First-principles data

[HSE] SiO2 in P6322, Pt substituting for Si, 1 in 12: ΔE_sub = 11.9 eV
[HSE] Ba5SrMg4 in P4/mmm, tetragonal, Sn replacing Mg (Sn_Mg) (site 1 of 2), 1 in 16 (remark: doubtful): ΔE_sub = -1.3 eV
[r²SCAN] Ti3Sn in Pm-3m, Li substituting for Sn, 1 in 8: ΔE_sub = 2.4 eV
[HSE] MoSi2 in Pnma, orthorhombic, Al replacing Si (Al_Si) (10-fold site), 1 in 16: ΔE_sub = 0.6 eV
[PET-OMat-S+D3(BJ) (machine-learned potential)] Mg2HgZn2Se5 in I-4m2, tetragonal, I replacing Se (I_Se) (next to 4 Mg), 1 in 25: ΔE_sub = 0.6 eV
[HSE] 1T-SnSe2 in P-3m1, trigonal, Si replacing Se (Si_Se), 1 in 18 (remark: doubtful: it includes the strain energy of another functional's geometry): ΔE_sub = 2.7 eV
[PET-OMat-S (machine-learned potential)] BaMgGa in P4/nmm, In substituting for Mg, 1 in 8: ΔE_sub = -0.6 eV
[r2SCAN+D3(BJ)] tetradymite-type Sb2SeTe2, Bi replacing Sb (Bi_Sb), 1 in 14: ΔE_sub = -0.4 eV
[HSE] Cs2HgSnTe4 in I-42m, tetragonal, In replacing Hg (In_Hg), 1 in 4 (remark: doubtful: it includes the strain energy of another functional's geometry): ΔE_sub = 0.0 eV
[r2SCAN+SOC] AgIn in P6/mmm, hexagonal, Li replacing Ag (Li_Ag), 1 in 18 (remark: doubtful: it includes the strain energy of another functional's geometry): ΔE_sub = -0.6 eV
[HSE] VW2GeSi5 in I4mm, tetragonal, Mo replacing vanadium (Mo_V), 1 in 4: ΔE_sub = -0.1 eV
[MS1] In5AlP4As2 in Pm, monoclinic, Sn replacing Al (Sn_Al), 1 in 4 (remark: doubtful: it includes the strain energy of another functional's geometry): ΔE_sub = 1.9 eV
[GGA-PBEsol] Zr3GeN in Cmcm, C substituting for N, 1 in 6: ΔE_sub = 2.0 eV
[rev-vdW-DF2] Y4Ag in I4/m, tetragonal, Au replacing Ag (Au_Ag), 1 in 5 (remark: doubtful: it includes the strain energy of another functional's geometry): ΔE_sub = -1.2 eV
[LDA] zinc-blende HgSe, W replacing Hg (W_Hg), 1 in 16 (remark: doubtful: it includes the strain energy of another functional's geometry): ΔE_sub = 2.6 eV
[HSE] Ti3GeO8 in P-4m2, Nb substituting for Ti (site 1 of 2), 1 in 12 (remark: doubtful: it includes the strain energy of another functional's geometry): ΔE_sub = 2.0 eV
[r²SCAN] Ba2Pd3As3 in Immm, orthorhombic, Cs replacing Ba (Cs_Ba) (next to 8 As and 6 Pd), 1 in 8: ΔE_sub = 2.9 eV
[rVV10] Ge3Bi2S6 in Cm, monoclinic, As replacing S (As_S) (site 3 of 6), 1 in 18: ΔE_sub = 0.6 eV
[GGA-PBEsol] ZnGa2SnN4 in Pmm2, orthorhombic, vanadium replacing Sn, 1 in 4: ΔE_sub = -1.5 eV
[SevenNet-0+D3(BJ) (machine-learned potential)] Ba2ScAgO4 in P4/mmm, tetragonal, Cd replacing Sc (Cd_Sc), 1 in 4: ΔE_sub = 7.8 eV
[optPBE-vdW] ZrPt3Al2 in P63/mmc, Ni substituting for Al, 1 in 12 (remark: doubtful): ΔE_sub = 1.4 eV
[PET-OMat-S (machine-learned potential)] Zr6BiSb in Pm-3, cubic, Ag replacing Bi (Ag_Bi), 1 in 4: ΔE_sub = 0.7 eV
[r²SCAN] NpCu2Ge2 in I4/mmm, Ni substituting for Cu, 1 in 10 (remark: doubtful: it includes the strain energy of another functional's geometry): ΔE_sub = -0.2 eV
[PET-OMAD-S (machine-learned potential)] Pd5Au6 in C2/m, monoclinic, Cu replacing Pd (Cu_Pd) (next to 6 Au and 6 Pd), 1 in 15: ΔE_sub = -0.1 eV
[AM05] Mg3YRhNi7 in Cm, monoclinic, Ca replacing Mg (Ca_Mg) (next to 1 Mg, 9 Ni, 3 Rh and 3 Y), 1 in 9 (remark: doubtful: it includes the strain energy of another functional's geometry): ΔE_sub = 0.2 eV
[r²SCAN] Mn2Co4AlGe in R-3m, rhombohedral, Mo replacing Mn (Mo_Mn), 1 in 8: ΔE_sub = 0.4 eV
[HSE] MgLa2Zn4In3 in C222, Ag substituting for In (4-fold site), 1 in 9 (remark: doubtful: it includes the strain energy of another functional's geometry): ΔE_sub = 0.9 eV
[r2SCAN+SOC] HfTaN2 in P-3m1, trigonal, Sn replacing Hf (Sn_Hf), 1 in 9 (remark: doubtful: it includes the strain energy of another functional's geometry): ΔE_sub = 4.1 eV
[HSE] V5P3 in P63/mcm, Te substituting for P, 1 in 12: ΔE_sub = 3.9 eV
[r2SCAN+rVV10] Cr4Fe5 in I4/mmm, tetragonal, Co replacing Cr (Co_Cr), 1 in 12 (remark: doubtful: the cells may be in different spin or electronic states, so their differences needn't come from the stated change): ΔE_sub = -1.1 eV
[SevenNet-l3i5 (machine-learned potential)] A15 V3Au, In replacing Au (In_Au), 1 in 8: ΔE_sub = 0.7 eV
[SevenNet-0 (machine-learned potential)] Cu2GeTe3 in Cm, monoclinic, Pd replacing Cu (Pd_Cu), 1 in 10: ΔE_sub = -0.4 eV